* the gas-phase ion-pair formation e⁻ + norbornadiene → C7H7⁺ (SMILES C1=CC2C=C[C]1C2) + H⁻ + e⁻, parent molecule: bicyclo[2.2.1]hepta-2,5-diene: PBE0-D3(BJ)//ωB97X-D3(BJ) (remark: not checked against measurements) thermochemical threshold at 0 K 11.24 eV
* the gas-phase ion-pair formation e⁻ + Zn(NH2)2 → Zn(NH2)⁺ + NH2⁻ + e⁻: B2GP-PLYP-D3(BJ)//ωB97X-D3(BJ) (remark: not checked against measurements) thermochemical threshold at 0 K 10.91 eV
* gas-phase dissociative ionization e⁻ + InEtCl → InEt + Cl⁺ + 2 e⁻: B2GP-PLYP-D3(BJ)//ωB97X-D3(BJ) (remark: not checked against measurements) thermochemical threshold at 0 K 15.73 eV
* the gas-phase dissociative ionization e⁻ + NbMe5 → NbMe4 + CH3⁺ + 2 e⁻: PBE0-D3(BJ)//ωB97X-D3(BJ) (remark: not checked against measurements) thermochemical threshold at 0 K 11.84 eV
* the gas-phase ion-pair formation e⁻ + GaMe2(NHMe) → GaMe(NHMe)⁺ + CH3⁻ + e⁻: ωB97M-V//ωB97X-D3(BJ) (remark: not checked against measurements) thermochemical threshold at 0 K 9.37 eV
* electron-impact cracking of PS₂ gas to PS⁺ + S + 2e⁻: ωB97M-V//ωB97X-D3(BJ) (remark: not checked against measurements) thermochemical threshold at 0 K 10.97 eV
* ion-pair process e⁻ + SiF₄(NH₃) → [SiF₄]⁻ + [NH₃]⁺ + e⁻ (gas phase): B2GP-PLYP-D3(BJ)//ωB97X-D3(BJ) (remark: not checked against measurements) thermochemical threshold at 0 K 10.74 eV
* electron attachment to an isolated IrH(PF₃) molecule with dissociation into neutral IrH and the PF₃⁻ anion: PBE0-D3(BJ)//ωB97X-D3(BJ) (remark: not checked against measurements; includes a large, rough spin-orbit shift) thermochemical threshold at 0 K 2.50 eV